BeCN2 (I-4m2) by HSE06 -> net magnetization 0.00 μB per atom
KGeCl$_{3}$ (P2$_{1}$/m), gap: G0W0, wavelength: 589, thickness: 500 by r²SCAN with independent particles and G0W0's gap, where absorption reaches 1 per μm (remark: by direct transitions alone, 0.02 eV above the indirect gap) -> threshold energy hν for an absorption coefficient of 1 per micron 6.03 eV